formula  system  method  remark  largest free energy barrier at 25 °C measured from the reactants or any preceding minimum [kJ/mol]
Si–Si bond breaking by F⁻ attack on SiH2(OH)-SiH2OH in water (cluster model for Si)  1 M etchant, 3 more waters treated explicitly, associative channel, distinct from the lowest-lying path found  LC-ωPBE-D3(BJ)/SMD//B3LYP-D4  this method missed its lab check  92.1
the aqueous cleavage of the V-O bond of VO(OH)2-OVO(OH)2 (a cluster model of V2O5) by H3PO4  3 further explicit waters, etchant at 1 mol/L, an alternative to the lowest path found, a path on which the metal first binds the new group  ωB97M-V/C-PCM//B3LYP-D4  this method missed its lab check; the metal has fewer neighbors than in many solids, so may react far more easily than its film; the metal may hold too few waters; ωB97M-V's barriers on metals are below measured ones; forms with a further bridge, which can be much lower, were left out  48.6